Computed values

According to r2SCAN, La2PdPt (Amm2) has a real relative permittivity (n² − k²) at 633 nm of 0.29 and an absorptive part ε2 of the complex permittivity for 633 nm light of 17.

At the r2SCAN+U level, Ba₃Np₂PuO₉ (P-3m1, trigonal) shows a nearest-neighbour Pu–O distance of 2.21 Å, a nearest-neighbour Np–O distance of 2.22 Å and a nearest-neighbour Ba–O distance of 3.13 Å.

At the r2SCAN level, LaFe2Al3 (P6/mmm) shows an E_form of -0.27 eV/atom.

At the r2SCAN+U level, Na₂Ni₃F₈ (C2/m, monoclinic) shows a net spin moment of 0.46 μB/atom.

According to r2SCAN, AgGeTeO₆ (C2/c, monoclinic) has a hole effective mass along [10−1] of 1.6 m_0, a b-axis hole mass mh,b of 2.0 m_0 and a hole effective mass at 26° from the a* axis of 16 m_0.

At the r2SCAN+rVV10 level, La₅InSe₈ (I-4, tetragonal) shows a Pugh's ratio B/G of 2.08, a longitudinal wave velocity of 4.02 km s⁻¹, a shear wave velocity of 2.18 km s⁻¹, a mean sound velocity vm of 2.43 km s⁻¹, a TD of 241 K and a minimum phonon thermal conductivity of 0.52 W/(m K).

At the r2SCAN level, MnIr₅Al₄ (P4/mmm, tetragonal) shows a N(EF) including spin-orbit coupling of 0.15 per eV per atom and a cohesive energy Ec including the spin-orbit interaction of 5.86 eV/atom.

According to r2SCAN+rVV10, AsO2 (Pc) has a nearest-neighbour As–O distance of 1.64 Å.

According to r2SCAN+rVV10, BaAgN (C2/m, monoclinic) has a real relative permittivity (n² − k²) at 633 nm of 0.90 and an absorptive part ε2 of the complex permittivity for 633 nm light of 10.

At the r2SCAN+U level, Ba₃CrNb₂O₉ (P-3m1, trigonal) shows a d ln M/d ln V of 0.46 and a B of 173 GPa.

At the r2SCAN+rVV10 level, La7Br12Cl (R-3) shows an E above hull of 35 meV/atom, an atomisation energy per atom of 4.47 eV/atom and a density of 4.98 g/cc.

At the r2SCAN+rVV10 level, TlThSe2Cl (P21/m) shows an energy spacing of the two uppermost valence bands of 0.10 eV.

At the r2SCAN level, IrIn₆ (P4/mmm, tetragonal) shows an Ir 5d orbital occupancy per atom of 8.2, a normalized first moment of the occupied Ir 5d projected density of states about EF of -2.65 eV, an In 5s orbital occupancy per atom of 1.2, a normalized first moment of the occupied In 5s projected density of states about EF of -5.12 eV, an In 5p orbital occupancy per atom of 1.8 and a normalized first moment of the occupied In 5p projected density of states about EF of -3.81 eV.

According to r2SCAN+rVV10, CsPbScI₆ (P312, trigonal) has an in-plane electron effective mass m*ab of 26 m_0 and an electron mass parallel to the c-axis of 22 m_0.

According to r2SCAN, BaIn₂O₄ (P2₁/m, monoclinic) has an energy spacing of the two uppermost valence bands of 0.00 eV.

At the r2SCAN level, NbNi₄Ir (F-43m, cubic) shows a calculated bandgap energy of 0.00 eV.

According to r2SCAN+rVV10, C₁₂H₁₂N₄O₇ (P2₁, monoclinic) has a C 2p orbital occupancy per atom of 2.6, an occupied C 2p band centre relative to the VBM of -4.95 eV, a H 1s orbital occupancy per atom of 0.6, an occupied H 1s band centre relative to the VBM of -5.72 eV, an O 2p orbital occupancy per atom of 4.5 and an occupied O 2p band centre relative to the VBM of -3.68 eV.

According to r2SCAN, NbNi₂Zn (P4/mmm, tetragonal) has a density of states at the Fermi energy of 0.56 per eV per atom.

According to r2SCAN, Y3Zr (P-6m2) (remark: metallic, and in good metals electrons carry most of the heat) has a Pugh's ratio B/G of 1.56, a longitudinal wave velocity of 4.36 km s⁻¹, a shear wave velocity of 2.57 km s⁻¹, a mean sound velocity vm of 2.84 km s⁻¹, a TD of 271 K and a minimum phonon thermal conductivity of 0.54 W/(m K).

At the r2SCAN level, Ni₅CuGe₂ (Pbam, orthorhombic) shows a ratio of absorption cross-section to particle volume for a small sphere suspended in water at wavelengths of 400 to 700 nm of 19 μm²/μm³ and a ratio of absorption cross-section to particle volume for a small sphere suspended in water at wavelengths of 700 to 1350 nm of 2.8 μm²/μm³.

According to r2SCAN+rVV10, Cs3AgO2 (Pnnm) has a bulk modulus B0 of 25 GPa.

According to r2SCAN, LaCoC (P2₁/c, monoclinic) has a ρλ figure of merit along the worst transport axis of 281 ×10⁻¹⁶ Ω m².

At the r2SCAN level, BaSr3Ca4 (Immm) shows a density of states at the Fermi energy of 0.75 per eV per atom.

At the HSE06 level, BaSrCaSeO6 (F-43m) shows a calculated bandgap energy of 4.47 eV.